crystal, symmetry, functional, result
GaTaO4, C2/m, r2SCAN, centroid of the Ga-projected phonon DOS 236 cm-1; centroid of the Ta-projected phonon DOS 197 cm-1; centroid of the O-projected phonon DOS 469 cm-1
BaMn(BO3)2, R-3, r2SCAN+U, centroid of the Ba-projected phonon DOS 96 cm-1; centroid of the Mn-projected phonon DOS 343 cm-1; centroid of the B-projected phonon DOS 878 cm-1; centroid of the O-projected phonon DOS 499 cm-1
SrAl2As2O7, R32, r2SCAN, centroid of the Sr-projected phonon DOS 117 cm-1; centroid of the Al-projected phonon DOS 487 cm-1; centroid of the As-projected phonon DOS 239 cm-1; centroid of the O-projected phonon DOS 460 cm-1
SbAs2P, Pm, r2SCAN+rVV10, average phonon frequency 165 cm-1; Debye temperature Θ_D based on the mean phonon frequency ⟨ω⟩ 317 K; largest gap in the vibrational density of states (VDOS) 43 cm-1; zero-point vibrational energy (ZPVE) 30.7 meV atom⁻¹; constant-volume specific heat capacity at 298 K 0.308 kJ/(kg K)
SrAg2SiSe4, I222, r2SCAN+rVV10, centroid of the Ag-projected phonon DOS 76 cm-1; centroid of the Sr-projected phonon DOS 86 cm-1; centroid of the Si-projected phonon DOS 365 cm-1; centroid of the Se-projected phonon DOS 139 cm-1
Mg2TiSiN4, Pmn21, r2SCAN, centroid of the Mg-projected phonon DOS 333 cm-1; centroid of the Ti-projected phonon DOS 350 cm-1; centroid of the Si-projected phonon DOS 491 cm-1; centroid of the N-projected phonon DOS 574 cm-1
Sr3CaIr2O9, P21/c, r2SCAN, centroid of the Sr-projected phonon DOS 123 cm-1; centroid of the Ca-projected phonon DOS 275 cm-1; centroid of the Ir-projected phonon DOS 196 cm-1; centroid of the O-projected phonon DOS 399 cm-1
RbVO3, Pbcm, r2SCAN, centroid of the Rb-projected phonon DOS 77 cm-1; centroid of the V-projected phonon DOS 406 cm-1; centroid of the O-projected phonon DOS 413 cm-1
Eu4OBr6, P63mc, r2SCAN+rVV10, centroid of the Eu-projected phonon DOS 86 cm-1; centroid of the O-projected phonon DOS 347 cm-1; centroid of the Br-projected phonon DOS 100 cm-1
Mg2NbMoO6, R3, r2SCAN+U, centroid of the Mg-projected phonon DOS 315 cm-1; centroid of the Nb-projected phonon DOS 248 cm-1; centroid of the Mo-projected phonon DOS 229 cm-1; centroid of the O-projected phonon DOS 439 cm-1
RuIn3, P42/mnm, r2SCAN, centroid of the Ru-projected phonon DOS 183 cm-1; centroid of the In-projected phonon DOS 115 cm-1
CdGa2SnAs4, I-42m, r2SCAN+rVV10, centroid of the Cd-projected phonon DOS 108 cm-1; centroid of the Ga-projected phonon DOS 165 cm-1; centroid of the Sn-projected phonon DOS 139 cm-1; centroid of the As-projected phonon DOS 177 cm-1
FeTiTaO6, P42nm, r2SCAN+U, centroid of the Fe-projected phonon DOS 235 cm-1; centroid of the Ti-projected phonon DOS 287 cm-1; centroid of the Ta-projected phonon DOS 155 cm-1; centroid of the O-projected phonon DOS 445 cm-1
Rb2Ni3S4, Fmmm, r2SCAN, centroid of the Rb-projected phonon DOS 72 cm-1; centroid of the Ni-projected phonon DOS 207 cm-1; centroid of the S-projected phonon DOS 261 cm-1
Ti3SiO, Cmcm, r2SCAN, centroid of the Ti-projected phonon DOS 255 cm-1; centroid of the Si-projected phonon DOS 341 cm-1; centroid of the O-projected phonon DOS 434 cm-1
Sn2MoF8, P-1, r2SCAN+U+rVV10, centroid of the Sn-projected phonon DOS 113 cm-1; centroid of the Mo-projected phonon DOS 255 cm-1; centroid of the F-projected phonon DOS 270 cm-1
NbMnGe, P-62m, r2SCAN, centroid of the Nb-projected phonon DOS 169 cm-1; centroid of the Mn-projected phonon DOS 207 cm-1; centroid of the Ge-projected phonon DOS 206 cm-1
BaY2O4, Pnma, r2SCAN, centroid of the Ba-projected phonon DOS 112 cm-1; centroid of the Y-projected phonon DOS 190 cm-1; centroid of the O-projected phonon DOS 358 cm-1
Mn3Sb4(N2H4)2(OH)2S8, P-1, r2SCAN+rVV10, centroid of the Mn-projected phonon DOS 157 cm-1; centroid of the Sb-projected phonon DOS 115 cm-1; centroid of the O-projected phonon DOS 394 cm-1; centroid of the N-projected phonon DOS 625 cm-1; centroid of the H-projected phonon DOS 1737 cm-1; centroid of the S-projected phonon DOS 216 cm-1
Bi2O2(SO4), C2/c, r2SCAN, centroid of the Bi-projected phonon DOS 96 cm-1; centroid of the S-projected phonon DOS 673 cm-1; centroid of the O-projected phonon DOS 443 cm-1
IrF3, R-3c, r2SCAN, centroid of the Ir-projected phonon DOS 184 cm-1; centroid of the F-projected phonon DOS 369 cm-1
Mg2ZnSb2, Ibam, r2SCAN, average phonon frequency 130 cm-1; Debye temperature Θ_D based on the mean phonon frequency ⟨ω⟩ 250 K; largest gap in the vibrational density of states (VDOS) 0 cm-1; zero-point vibrational energy (ZPVE) 24.3 meV atom⁻¹; constant-volume specific heat capacity at 298 K 0.336 kJ/(kg K)
PbAl(OH)2F3, P-1, r2SCAN+rVV10, centroid of the Pb-projected phonon DOS 79 cm-1; centroid of the Al-projected phonon DOS 443 cm-1; centroid of the O-projected phonon DOS 478 cm-1; centroid of the H-projected phonon DOS 1702 cm-1; centroid of the F-projected phonon DOS 291 cm-1
Zn2GaO2N, Cmc21, r2SCAN, centroid of the Zn-projected phonon DOS 183 cm-1; centroid of the Ga-projected phonon DOS 242 cm-1; centroid of the O-projected phonon DOS 447 cm-1; centroid of the N-projected phonon DOS 600 cm-1
layered antiperovskite Na4OI2, -, r2SCAN, centroid of the Na-projected phonon DOS 164 cm-1; centroid of the O-projected phonon DOS 312 cm-1; centroid of the I-projected phonon DOS 63 cm-1
K2NaInCl6, P21/c, r2SCAN+rVV10, centroid of the K-projected phonon DOS 105 cm-1; centroid of the Na-projected phonon DOS 165 cm-1; centroid of the In-projected phonon DOS 135 cm-1; centroid of the Cl-projected phonon DOS 151 cm-1
Co2(OH)3Br, C2/m, r2SCAN+U, centroid of the Co-projected phonon DOS 187 cm-1; centroid of the O-projected phonon DOS 428 cm-1; centroid of the H-projected phonon DOS 1664 cm-1; centroid of the Br-projected phonon DOS 110 cm-1
Eu2H3Br, P-3m1, r2SCAN, centroid of the Eu-projected phonon DOS 87 cm-1; centroid of the H-projected phonon DOS 840 cm-1; centroid of the Br-projected phonon DOS 97 cm-1
NiTi3V2(PO4)6, R3, r2SCAN+U, centroid of the Ni-projected phonon DOS 230 cm-1; centroid of the Ti-projected phonon DOS 336 cm-1; centroid of the V-projected phonon DOS 227 cm-1; centroid of the P-projected phonon DOS 644 cm-1; centroid of the O-projected phonon DOS 513 cm-1
Ba2LaF6, Immm, r2SCAN, centroid of the Ba-projected phonon DOS 101 cm-1; centroid of the La-projected phonon DOS 127 cm-1; centroid of the F-projected phonon DOS 221 cm-1
ordered CaSe0.8S0.2, Immm, r2SCAN+rVV10, centroid of the Ca-projected phonon DOS 181 cm-1; centroid of the Se-projected phonon DOS 133 cm-1; centroid of the S-projected phonon DOS 202 cm-1
AgCuScF6, C2/c, r2SCAN, centroid of the Ag-projected phonon DOS 81 cm-1; centroid of the Cu-projected phonon DOS 201 cm-1; centroid of the Sc-projected phonon DOS 293 cm-1; centroid of the F-projected phonon DOS 271 cm-1